First-principles data

Within WC, trigonal lithium yttrium selenide LiYSe2 in No. 156 is found to have a conduction-band effective mass of 0.78 m0.

Within r2SCAN+rVV10, monoclinic ordered SnS1.5Te0.5 in No. 6 is found to have a density of states N(E) averaged over approximately EF ± 0.2 eV of 0.117 states/eV per atom.

Within HSE, trigonal Ti2CN4 in No. 164 (cell parameters taken from Hf2CN4) is found to have a computed minimum vertical band gap of 2.480 eV.

Within r²SCAN, Rb2CdO2 in Ibam (on the lattice of Rb2ZnO2) is found to have a computed minimum vertical band gap of 2.333 eV.

rhombohedral HfNbBN in No. 160 was studied in GGA-PBEsol, where its K0 equals 255 GPa.

Within LDA, cubic chromium silicide Cr3Si in No. 225 (cell parameters taken from Co3Si) is found to have a density of states N(E) averaged over approximately EF ± 0.2 eV of 0.921 states/eV per atom, a Fermi-surface average of vF of 3.077 10⁵ m/s and a largest local spin magnetic moment μ_spin of 0.000 Bohr magnetons.

Within r²SCAN, zinc-blende MgSe in F-43m is found to have an arithmetic mean of the Voigt and Reuss shear moduli of 17.96 GPa, an E_Hill of 48.16 GPa, an elastic stiffness constant C11 of 63.85 GPa, an elastic stiffness constant C12 of 43.72 GPa, an elastic stiffness constant C44 of 26.45 GPa and a highest Γ-point phonon frequency of the simulation cell of 323.0 cm⁻¹.

Within GGA-PBEsol, MoNiAl2 in Fm-3m (+2% biaxial strain in the (001) plane) (remark: without LO-TO splitting) is found to have an ω_max(Γ) of 322 cm⁻¹.

TaP2 in C2/m was studied in PET-OMAD-S (machine-learned potential), where its V/N equals 15.6 Å³ per atom.

Au2AgZn in Cmmm was studied in HSE, where its wavenumber of the lowest-lying optical phonon at the Brillouin zone centre (negative if imaginary) equals 26.32 cm⁻¹.

Within TPSS, tetragonal strontium gold antimonide Sr2AuSb in No. 123 is found to have a V/N of 30.7 Å³ per atom.

CuPSe in Pmn21 was studied in r²SCAN, where its bulk resistivity at room temperature equals 26.3 μΩ-cm.